Computed values

We ran hybrid DFT (HSE06) on a Br atom occupying an O lattice site in Cs<sub>4</sub>RuO<sub>4</sub> (cesium ruthenium oxide) (I4/m) (1-in-16 replacement) (remark: not the ground state) and found that its calculated occupied-unoccupied gap is 0.559 eV, its total spin magnetic moment of the cell is 7 Bohr magnetons and its max. atomic spin moment m<sub>s</sub> is 1.197 Bohr magnetons. We ran PBE0 on a neutral P vacancy (site 2 of 3) in ordered In<sub>0.2</sub>Al<sub>0.8</sub>P (I-4m2) (cell size N<sub>atoms</sub> = 50) and found that its calculated occupied-unoccupied gap is 1.342 eV, its total spin magnetic moment of the cell is 1 Bohr magnetons and its max. atomic spin moment m<sub>s</sub> is 0.060 Bohr magnetons. We ran hybrid DFT (HSE06) on a neutral S antisite on the Te site (site 5 of 5) in Cd<sub>2</sub>Hg<sub>4</sub>STe<sub>5</sub> (P3m1) (cell size N<sub>atoms</sub> = 36) and found that its calculated occupied-unoccupied gap is 0.000 eV. We ran hybrid DFT (HSE06) on a C atom occupying a N lattice site (site 2 of 4) in Sc<sub>6</sub>AlN<sub>7</sub> (scandium aluminum nitride) (I4/mmm) (x_C = 14.3%) and found that its calculated occupied-unoccupied gap is 0.000 eV.